dissociative electron attachment to gas-phase SiH₂(C₂H₄) producing SiH₂⁻ and C₂H₄ by r2SCAN-D4//ωB97X-D3(BJ) (remark: not checked against measurements) → minimum energy thermochemically required for the reaction at 0 K 0.82 eV
gas-phase dissociative electron attachment e⁻ + SbMe2(SMe) → SbMe2 + SMe⁻ by PBE0-D3(BJ)//ωB97X-D3(BJ) (remark: not checked against measurements) → minimum energy thermochemically required for the reaction at 0 K 0.83 eV
gas-phase dissociative electron attachment e⁻ + TiCpCl3 → TiCl3⁻ + Cp by B2GP-PLYP-D3(BJ)//ωB97X-D3(BJ) (remark: not checked against measurements) → minimum energy thermochemically required for the reaction at 0 K 1.52 eV
the gas-phase dissociative electron attachment e⁻ + (SiCl3)2O → SiCl3O + SiCl3⁻, parent molecule: hexachlorodisiloxane by ωB97M-V//ωB97X-D3(BJ) (remark: not checked against measurements) → minimum energy thermochemically required for the reaction at 0 K 2.92 eV
gas-phase dissociative electron attachment e⁻ + Se(OH)(OEt) → Se(OH) + OEt⁻ by r2SCAN-D4//ωB97X-D3(BJ) (remark: not checked against measurements) → minimum energy thermochemically required for the reaction at 0 K 0.76 eV
electron-attachment-induced dissociation of gaseous BH into B⁻ and a neutral hydrogen atom by PBE0-D3(BJ)//ωB97X-D3(BJ) (remark: not checked against measurements) → minimum energy thermochemically required for the reaction at 0 K 2.88 eV
gas-phase dissociative ionization e⁻ + Co(NH2)(chd) → Co(NH2) + chd⁺ + 2 e⁻, chd: 1,3-cyclohexadiene by B2GP-PLYP-D3(BJ)//ωB97X-D3(BJ) (remark: not checked against measurements; a ground state's spin is unsure; spin-contaminated) → minimum energy thermochemically required for the reaction at 0 K 9.80 eV
the gas-phase dissociative electron attachment e⁻ + SnH3Br → SnH2Br + H⁻ by ωB97M-V//ωB97X-D3(BJ) (remark: not checked against measurements) → minimum energy thermochemically required for the reaction at 0 K 2.36 eV
the gas-phase dissociative electron attachment e⁻ + MoCl(PMe3)2 → Mo(PMe3)2⁻ + Cl by r2SCAN-D4//ωB97X-D3(BJ) (remark: not checked against measurements; a ground state's spin is unsure) → minimum energy thermochemically required for the reaction at 0 K 4.95 eV
dissociative electron attachment to gas-phase AlCl₂(NC₄H₈) yielding AlCl(NC₄H₈)⁻ + Cl, ligand: pyrrolidino by ωB97M-V//ωB97X-D3(BJ) (remark: not checked against measurements) → minimum energy thermochemically required for the reaction at 0 K 3.33 eV
gas-phase dissociative electron attachment e⁻ + TiCl2(NEtMe) → TiCl2 + NEtMe⁻ by B2GP-PLYP-D3(BJ)//ωB97X-D3(BJ) (remark: not checked against measurements) → minimum energy thermochemically required for the reaction at 0 K 2.94 eV
gas-phase dissociative ionization e⁻ + guan → CH3CHNC(N(CH3)2)NCH(CH3)2 + CH3⁺ + 2 e⁻, parent molecule: the neutral radical of the N,N'-diisopropyl-2-dimethylamidoguanidinato ligand by PBE0-D3(BJ)//ωB97X-D3(BJ) (remark: not checked against measurements) → minimum energy thermochemically required for the reaction at 0 K 10.99 eV